Task: estimate the r2SCAN meta-GGA result for tetragonal GdTi4Fe5 (111) in P4/m, tetragonal.
Answer: surface energy 1.81 J m⁻²

Task: estimate the r2SCAN meta-GGA result for the (0001) surface of Sc3PtZn2 in P-3m1.
Answer: surface energy 1.39 J m⁻²

Q: What does r²SCAN+rVV10 give for tetragonal Zn4P2S (116) in P4_2/nmc, tetragonal?
A: The surface energy is 0.74 J m⁻².

Q: What does r2SCAN meta-GGA give for tetragonal Li2CuNbS4 (101) in I-4, tetragonal?
A: The surface energy is 0.37 J m⁻².